Computed values

## C12H11N3O2 (P-1)
r2SCAN+rVV10 results
C 2p PDOS per atom integrated over occupied states: 2.8
occupied C 2p band centre relative to the VBM: -5.03 eV
H 1s PDOS per atom integrated over occupied states: 0.7
occupied H 1s band centre relative to the VBM: -5.92 eV
O 2p PDOS per atom integrated over occupied states: 4.4
occupied O 2p band centre relative to the VBM: -4.34 eV

## Ac3RuO9B (P6_3)
DFT-r2SCAN results
Ac 6d PDOS per atom integrated over occupied states: 1.0
occupied Ac 6d band centre relative to the VBM: -3.17 eV
Ac 5f PDOS per atom integrated over occupied states: 0.4
occupied Ac 5f band centre relative to the VBM: -2.65 eV
Ru 4d PDOS per atom integrated over occupied states: 5.4
occupied Ru 4d band centre relative to the VBM: -4.78 eV

## GaIn2TlSe4 (I222)
r2SCAN+rVV10 results
Tl 6s PDOS per atom integrated over occupied states: 1.8
occupied Tl 6s band centre relative to the VBM: -5.00 eV
Tl 6p PDOS per atom integrated over occupied states: 1.0
In 5s PDOS per atom integrated over occupied states: 1.4
occupied In 5s band centre relative to the VBM: -4.38 eV
In 5p PDOS per atom integrated over occupied states: 1.3

## Au6Zn2Ge (C2/m)
DFT-r2SCAN results
Ge 4p PDOS per atom integrated over occupied states: 3.0
EF-referenced center of mass of the occupied Ge 4p partial DOS: -4.22 eV

## SnInS2 (P-1)
r2SCAN+rVV10 results
In 5s PDOS per atom integrated over occupied states: 1.1
occupied In 5s band centre relative to the VBM: -5.61 eV
In 5p PDOS per atom integrated over occupied states: 1.5
Sn 5s PDOS per atom integrated over occupied states: 1.7
occupied Sn 5s band centre relative to the VBM: -5.91 eV
Sn 5p PDOS per atom integrated over occupied states: 1.8

## PuK2Rb3O6 (C2/m)
r2SCAN+U results
Pu 5f PDOS per atom integrated over occupied states: 4.7
occupied Pu 5f band centre relative to the VBM: -1.41 eV
O 2p PDOS per atom integrated over occupied states: 4.8
occupied O 2p band centre relative to the VBM: -1.32 eV

## tetragonal WO3 (P4/nmm)
DFT-r2SCAN results
W 5d PDOS per atom integrated over occupied states: 3.0
occupied W 5d band centre relative to the VBM: -4.73 eV
O 2p PDOS per atom integrated over occupied states: 4.8
occupied O 2p band centre relative to the VBM: -3.04 eV

## Al17Mg2 (R-3m)
DFT-r2SCAN results
Al 3p PDOS per atom integrated over occupied states: 2.2
EF-referenced center of mass of the occupied Al 3p partial DOS: -4.22 eV

## Pt2Sc2Sr (I4/mmm)
DFT-r2SCAN results
Sc 3d PDOS per atom integrated over occupied states: 1.8
EF-referenced center of mass of the occupied Sc 3d partial DOS: -2.42 eV
Pt 5d PDOS per atom integrated over occupied states: 9.1
EF-referenced center of mass of the occupied Pt 5d partial DOS: -3.83 eV

## Rb4Ce3BiS8 (R-3m)
r2SCAN+rVV10 results
Rb 4p PDOS per atom integrated over occupied states: 6.0
occupied Rb 4p band centre relative to the VBM: -11.86 eV
Ce 5d PDOS per atom integrated over occupied states: 1.7
Ce 4f PDOS per atom integrated over occupied states: 1.2
occupied Ce 4f band centre relative to the VBM: -0.31 eV
Bi 6s PDOS per atom integrated over occupied states: 2.0

## C15H16N5O3 (P-1)
r2SCAN+rVV10 results
C 2p PDOS per atom integrated over occupied states: 2.6
occupied C 2p band centre relative to the VBM: -5.78 eV
H 1s PDOS per atom integrated over occupied states: 0.6
occupied H 1s band centre relative to the VBM: -6.48 eV
O 2p PDOS per atom integrated over occupied states: 4.7
occupied O 2p band centre relative to the VBM: -4.97 eV

## ScAg4F7 (C2/m)
DFT-r2SCAN results
Ag 4d PDOS per atom integrated over occupied states: 9.9
occupied Ag 4d band centre relative to the VBM: -1.34 eV
Sc 3d PDOS per atom integrated over occupied states: 1.0
occupied Sc 3d band centre relative to the VBM: -5.05 eV
F 2p PDOS per atom integrated over occupied states: 5.7
occupied F 2p band centre relative to the VBM: -4.09 eV

## GaRh2Y6 (Immm)
DFT-r2SCAN results
Ga 4p PDOS per atom integrated over occupied states: 2.6
EF-referenced center of mass of the occupied Ga 4p partial DOS: -1.71 eV

## Ga2Zn2Pt2Mg (R-3m)
DFT-r2SCAN results
Pt 5d PDOS per atom integrated over occupied states: 9.2
EF-referenced center of mass of the occupied Pt 5d partial DOS: -3.97 eV
Zn 3d PDOS per atom integrated over occupied states: 10
EF-referenced center of mass of the occupied Zn 3d partial DOS: -7.59 eV
Ga 4s PDOS per atom integrated over occupied states: 1.4
EF-referenced center of mass of the occupied Ga 4s partial DOS: -7.13 eV

## ZnIrNiTa (I-4m2)
DFT-r2SCAN results
Ta 5d PDOS per atom integrated over occupied states: 4.2
EF-referenced center of mass of the occupied Ta 5d partial DOS: -3.55 eV
Ni 3d PDOS per atom integrated over occupied states: 8.8
EF-referenced center of mass of the occupied Ni 3d partial DOS: -2.47 eV
Ir 5d PDOS per atom integrated over occupied states: 8.1
EF-referenced center of mass of the occupied Ir 5d partial DOS: -3.77 eV

## La2PdAuGe2 (P-6m2)
DFT-r2SCAN results
Au 5d PDOS per atom integrated over occupied states: 9.5
EF-referenced center of mass of the occupied Au 5d partial DOS: -4.98 eV
Ge 4s PDOS per atom integrated over occupied states: 1.4
EF-referenced center of mass of the occupied Ge 4s partial DOS: -8.30 eV
Ge 4p PDOS per atom integrated over occupied states: 3.1
EF-referenced center of mass of the occupied Ge 4p partial DOS: -2.02 eV

## InCdF3 (C2/m)
r2SCAN+rVV10 results
F 2p PDOS per atom integrated over occupied states: 5.7
occupied F 2p band centre relative to the VBM: -5.33 eV

## C7H11ClCuN2O (P-1)
r2SCAN+rVV10 results
N 2p PDOS per atom integrated over occupied states: 3.2
occupied N 2p band centre relative to the VBM: -5.54 eV
H 1s PDOS per atom integrated over occupied states: 0.7
occupied H 1s band centre relative to the VBM: -5.41 eV
Cu 3d PDOS per atom integrated over occupied states: 9.3
occupied Cu 3d band centre relative to the VBM: -2.03 eV

## TiNpBaO6 (P-31c)
r2SCAN+U results
Ba 5p PDOS per atom integrated over occupied states: 5.9
occupied Ba 5p band centre relative to the VBM: -10.50 eV
Np 6d PDOS per atom integrated over occupied states: 1.6
occupied Np 6d band centre relative to the VBM: -3.55 eV
Np 5f PDOS per atom integrated over occupied states: 3.5
occupied Np 5f band centre relative to the VBM: -1.58 eV

## Ac3NCl6 (P-1)
r2SCAN+rVV10 results
Ac 6d PDOS per atom integrated over occupied states: 1.3
occupied Ac 6d band centre relative to the VBM: -2.47 eV
Ac 5f PDOS per atom integrated over occupied states: 0.4
occupied Ac 5f band centre relative to the VBM: -1.99 eV
N 2p PDOS per atom integrated over occupied states: 3.8
occupied N 2p band centre relative to the VBM: -0.23 eV

## C16H6AuCuF10N2 (P1)
r2SCAN+rVV10 results
N 2p PDOS per atom integrated over occupied states: 3.7
occupied N 2p band centre relative to the VBM: -5.51 eV
H 1s PDOS per atom integrated over occupied states: 0.6
occupied H 1s band centre relative to the VBM: -6.36 eV
F 2p PDOS per atom integrated over occupied states: 5.3
occupied F 2p band centre relative to the VBM: -6.77 eV

## Bi3Pt2Te (P2_1)
r2SCAN+rVV10 results
Pt 5d PDOS per atom integrated over occupied states: 9.0
EF-referenced center of mass of the occupied Pt 5d partial DOS: -3.74 eV
Bi 6s PDOS per atom integrated over occupied states: 1.8
EF-referenced center of mass of the occupied Bi 6s partial DOS: -11.19 eV
Bi 6p PDOS per atom integrated over occupied states: 3.1
EF-referenced center of mass of the occupied Bi 6p partial DOS: -3.36 eV

## Cs2Rb2ZnP2 (R-3m)
r2SCAN+rVV10 results
P 3p PDOS per atom integrated over occupied states: 4.7
occupied P 3p band centre relative to the VBM: -0.92 eV

## SnTiFe2 (P4/mmm)
DFT-r2SCAN results
Fe 3d PDOS per atom integrated over occupied states: 6.7
EF-referenced center of mass of the occupied Fe 3d partial DOS: -2.62 eV
Ti 3d PDOS per atom integrated over occupied states: 3.0
EF-referenced center of mass of the occupied Ti 3d partial DOS: -1.81 eV
Sn 5s PDOS per atom integrated over occupied states: 1.4
EF-referenced center of mass of the occupied Sn 5s partial DOS: -8.29 eV